## WNbO4 (space group Cmmm)
DFT-r2SCAN results
electronic DOS in a window of about ±0.4 eV centered on the Fermi energy: 0.440 states/eV per atom

## (001) Pd4Se surface (space group P-42_1c), slab thickness = 5.6 Å
DFT-r2SCAN results
electronic DOS in a window of about ±0.2 eV centered on the Fermi energy: 0.803 states/eV per atom

## Cd3SSeTe (space group P3m1), Cl(S) defect (site 2 of 2), site fraction 1/6
DFT-PBE results
remark: doubtful
total magnetization of the cell: 0.245 μB
highest spin moment of any atom: 0.011 μB

## (010) GeSi5 surface (space group Imm2), hydrogen-terminated film, 11.6 Å thick
DFT (LDA) results
ionisation energy: 4.7 eV

## AsP3 (space group R-3m)
r²SCAN+D3(BJ) results
remark: doubtful: differences from other cells or methods may come from unequal k-meshes, smearings or other settings
Voigt–Reuss–Hill shear modulus: 40.62 GPa
polycrystalline Young's modulus (Hill): 96.81 GPa
elastic constant C11: 153.2 GPa
elastic constant C12: 58.05 GPa
elastic constant C13: 33.29 GPa
elastic constant C33: 38.96 GPa

## In2AlPAs2 (space group Cm), neutral As(Al) defect, periodic cell with 30 atoms
DFT-PBEsol results
average displacement of first-nearest-neighbor atoms away from the defect site: 0.109 Å
maximum displacement of a host atom from its unrelaxed position: 0.254 Å

## (001) ordered Mg0.6Zn0.4O surface (space group Immm), slab thickness = 15.0 Å
PBE0@PBE results
calculated minimum vertical band gap: 3.768 eV

## chalcopyrite MgGeAs2
DFT-PBE results
ΔE_f: -0.3 eV atom⁻¹

## (100) ordered Ga0.4Al0.6Sb surface (space group C2), slab thickness = 19.4 Å
HSE06@PBE results
electron affinity: 3.9 eV

## (010) TiPtNiAl3 surface (space group Amm2), slab thickness = 5.8 Å
DFT-PBEsol results
specific surface energy: 1.9 J/m²

## CdZnO2 (space group Cmmm)
MACE-MPA-0 (machine-learned potential) results
Voigt–Reuss–Hill shear modulus: 23.65 GPa
polycrystalline Young's modulus (Hill): 65.82 GPa

## ordered In0.5Ga0.5As0.75P0.25 (space group Fmm2), neutral Ga(In) defect, 32-atom supercell at -1% (010) epitaxial strain, {100} in tetragonal indexing
AM05 results
calculated gap between the highest occupied and lowest unoccupied levels: 0.081 eV

## (100) TiNbGe2Si2 surface (space group C2), slab thickness = 6.4 Å
DFT-PBE results
work function Φ: 4.2 eV

## PtNiSi2 (space group Pmn2_1), neutral Si(Pt) defect, 32 atoms per supercell, pure elements as reference
SevenNet-0 (machine-learned potential) results
formation energy E_f: 2.0 eV

## (100) ordered Zr0.5Ti0.5O2 surface (space group I-4m2), slab thickness = 3.9 Å
DFT-PBE results
ionisation energy: 7.2 eV

## ordered InP0.25As0.25Sb0.5 (space group R3m)
DFT-r2SCAN results
remark: doubtful
electronic DOS in a window of about ±0.4 eV centered on the Fermi energy: 0.040 states/eV per atom

## Li2AgCd, thin film exposing the (110) face, about 9 Å thick, with gold in place of the outermost silver
DFT-PBEsol results
electronic DOS in a window of about ±0.2 eV centered on the Fermi energy: 0.491 states/eV per atom

## (110) HfSnO4 surface (space group I4_1md), slab thickness = 4.8 Å
DFT-PBEsol results
ionisation energy: 7.8 eV

## Au2O3 (space group Fdd2), (010) surface, 12.8 Å film
DFT-PBEsol results
electron affinity: 6.4 eV

## PbGeS2, free-standing 2D crystal
DFT-HSE06 results
remark: doubtful: it includes the strain energy of another functional's geometry
alloy formation energy referenced to the corresponding PbS and GeS sheets: 38.02 meV/atom

## SnSi2N4 (space group P21/m)
DFT-PBEsol results
lowest optical-branch frequency at the BZ center (negative for an imaginary mode): 90.64 cm^-1
one-third of the trace of the high-frequency dielectric tensor: 4.909
mean long-wavelength refractive index: 2.216

## (010) Li3Al2GaO6 surface (space group C2/m), slab thickness = 8.5 Å
HSE06@PBE results
calculated minimum vertical band gap: 5.056 eV

## BaPbTi2O6 (space group I4mm)
DFT-PBE results
mixing energy relative to BaTiO3 and PbTiO3 in the P4mm structure: 1.339 meV/atom

## Ga (space group Cmce), neutral B interstitial, 32-atom cell, from the pure elements
optB88-vdW results
remark: doubtful: it includes the strain energy of another functional's geometry
formation energy E_f: 2.4 eV